Q: What does r²SCAN give for Cd6S3Se2Te [P4/mmm, No. 123] (remark: doubtful)?
A: The DOS within ~0.4 eV of EF is 0.091 states/eV per atom.

Q: What does PBE+D3 give for Cu3PS4 [Pmc21, No. 26]?
A: The DOS within ~0.4 eV of EF is 0.466 states/eV per atom.

Q: What does PBE give for Pt8In2As [P4/mmm, No. 123]?
A: The DOS within ~0.4 eV of EF is 0.407 states/eV per atom.

Task: estimate the PBEsol result for Zr2TiN3 [C2/m, No. 12] (C2/m site ordering, fraction of unlike pairs = 44%).
Answer: DOS within ~0.4 eV of EF 0.373 states/eV per atom

Task: estimate the PBEsol result for YbMg2 [P63/mmc] (on the lattice of CaMg2).
Answer: DOS within ~0.4 eV of EF 0.668 states/eV per atom

Q: What does PBE give for Hf2Zr3TiN6 [P3m1]?
A: The DOS within ~0.4 eV of EF is 0.328 states/eV per atom.

Q: What does PBEsol give for Al2NAs [Cm]?
A: The DOS within ~0.4 eV of EF is 0.057 states/eV per atom.

Task: estimate the PBEsol result for Fe3NiB4 [Pmn21, No. 31] (+2.25% equibiaxial strain in (100)).
Answer: DOS within ~0.4 eV of EF 0.635 states/eV per atom, spin polarisation near the Fermi level -45.32 %, maximum local spin moment 1.230 Bohr magnetons and mean biaxial stress (tension positive) 9.553 GPa

Task: estimate the r²SCAN result for NbTi3O8 [Pmm2, No. 25].
Answer: DOS within ~0.4 eV of EF 0.471 states/eV per atom

Task: estimate the PBEsol result for inverse spinel Fe3O4.
Answer: DOS within ~0.4 eV of EF 0.497 states/eV per atom, spin polarisation near the Fermi level -65.22 % and maximum local spin moment 3.480 Bohr magnetons
Measurements on it find an ordered moment of 3.6 μB (single crystal, for Fe, 298 K, B (octahedral) site, possibly 1.2% Ti, room temperature uncertain).

Task: estimate the PBEsol result for Ta2VNb3C6 [C2/m, No. 12] (+0.75% equibiaxial strain in (100)).
Answer: DOS within ~0.4 eV of EF 0.394 states/eV per atom, ΔE vs. the undeformed cell 2.864 meV/atom and mean biaxial stress (tension positive) 5.847 GPa

Q: What does PBE give for TiPt7Si5Ge3 [Pm]?
A: The DOS within ~0.4 eV of EF is 0.398 states/eV per atom.

Q: What does optB88-vdW give for KFeF3 [P4/mmm, No. 123]?
A: The DOS within ~0.4 eV of EF is 0.688 states/eV per atom and the maximum local spin moment is 3.618 Bohr magnetons.
In experiments on KFeF3 (perovskite, Pm-3m), the ordered moment is 4.4 μB (for Fe, neutron diffraction).

Task: estimate the PBE+D3(BJ) result for Hf3Ta2S2Se8 [Cm, No. 8] (+2% biaxial (010) strain at constant perpendicular cell length).
Answer: DOS within ~0.4 eV of EF 0.317 states/eV per atom, ΔE vs. the undeformed cell 5.027 meV/atom and mean biaxial stress (tension positive) 1.785 GPa

Q: What does PBEsol give for Al5InN4As2 [Cm, No. 8] (uniaxial strain ε = +1.2% along [001])?
A: The DOS within ~0.4 eV of EF is 0.048 states/eV per atom, the ΔE vs. the undeformed cell is 0.514 meV/atom and the stress along the uniaxial loading direction (positive for tension) is 0.922 GPa.

Task: estimate the PBEsol result for Mg10AlAs [Amm2] (+2.4% uniaxial strain along [010], other dimensions held).
Answer: DOS within ~0.4 eV of EF 0.396 states/eV per atom and stress along the uniaxial loading direction (positive for tension) 1.609 GPa

Q: What does PBE give for HfTa3O8 [R-3, No. 148] (P = 4.5 GPa)?
A: The DOS within ~0.4 eV of EF is 0.627 states/eV per atom.

Q: What does PBEsol give for Li6In5Al [P3m1, No. 156]?
A: The DOS within ~0.4 eV of EF is 0.190 states/eV per atom.

Q: What does r²SCAN give for WHf3Se5Te3 [P3m1] (on the lattice of WMo3Se5Te3)?
A: The DOS within ~0.4 eV of EF is 0.375 states/eV per atom.

Q: What does PBEsol give for WNbAl10 [P312, No. 149] (uniaxial [0001] strain of -3%, laterally clamped) (remark: doubtful)?
A: The DOS within ~0.4 eV of EF is 0.294 states/eV per atom.

Task: estimate the r²SCAN result for Si8C5Ge3 [Cm, No. 8] (uniaxial strain ε = -1.2% along [001]).
Answer: DOS within ~0.4 eV of EF 0.080 states/eV per atom, ΔE vs. the undeformed cell 1.483 meV/atom and stress along the uniaxial loading direction (positive for tension) -3.013 GPa

Task: estimate the LDA result for Ce [Im-3m, No. 229].
Answer: DOS within ~0.4 eV of EF 3.849 states/eV per atom and energy relative to the face-centred cubic (fcc) structure 247.3 meV/atom

Q: What does PBEsol give for CoNi4Si10 [I4/m, No. 87] (+2% equibiaxial strain in (001))?
A: The DOS within ~0.4 eV of EF is 0.242 states/eV per atom and the mean biaxial stress (tension positive) is 3.047 GPa.

Task: estimate the vdW-DF-cx result for CuCo2O2S2 [Imma] (-0.5% uniaxial strain along [001]) (remark: doubtful).
Answer: DOS within ~0.4 eV of EF 0.569 states/eV per atom

Task: estimate the r²SCAN result for PdNi3GeSi [Pmma, No. 51] (P = 1.5 GPa).
Answer: DOS within ~0.4 eV of EF 0.527 states/eV per atom

Task: estimate the PBE result for LiPbTiH6 [P4/nmm, No. 129].
Answer: DOS within ~0.4 eV of EF 0.321 states/eV per atom, spin polarisation near the Fermi level 71.76 %, maximum local spin moment 0.454 Bohr magnetons and energy difference ΔE with respect to the F-43m ordered configuration 24.48 meV/atom

Q: What does r²SCAN give for MnSb [P63/mmc, No. 194] (initial structure: Pnma)?
A: The DOS within ~0.4 eV of EF is 0.421 states/eV per atom, the spin polarisation near the Fermi level is 5.21 % and the maximum local spin moment is 3.462 Bohr magnetons.
In the lab, it shows an ordered moment of 3.3 μB (powder, for Mn, 293 K, form factor extrapolated to H = 0, neutron diffraction).

Task: estimate the LDA result for Hf3WTi2N6 [C2/m, No. 12].
Answer: DOS within ~0.4 eV of EF 0.424 states/eV per atom

Q: What does PBE give for MnP-type PtGe [Pnma]?
A: The DOS within ~0.4 eV of EF is 0.266 states/eV per atom.

Q: What does PBE give for CaMg4Y [P-6m2, No. 187] (+0.8% equibiaxial strain in (0001))?
A: The DOS within ~0.4 eV of EF is 0.833 states/eV per atom.

Q: What does PW91 give for S2MoO9 [Cmmm, No. 65]?
A: The DOS within ~0.4 eV of EF is 0.299 states/eV per atom.

Task: estimate the PBEsol result for Al3S4 [Fd-3m] (+2.25% shear strain between [001] and [110]).
Answer: DOS within ~0.4 eV of EF 0.231 states/eV per atom, ΔE vs. the undeformed cell 0.835 meV/atom and σ_shear 0.667 GPa